## Si4 Sr5, thin (010)-oriented layer, roughly 7 Å in thickness, outermost Sr sites occupied by La
GGA-PBEsol results
average nearest-neighbor distance ⟨d_NN⟩: 2.804 Å
thickness d from the bottommost to the topmost atom: 4.723 Å
nearest-neighbour separation between a substitutional atom and the host film: 2.972 Å

## Ba1 P2 Pt2 Y1 (#164), (11-20)-oriented surface, d_slab = 6.2 Å
r²SCAN results
average nearest-neighbor distance ⟨d_NN⟩: 2.607 Å
slab thickness between the outermost nuclei: 4.639 Å
separation of the closest pair of atoms: 2.342 Å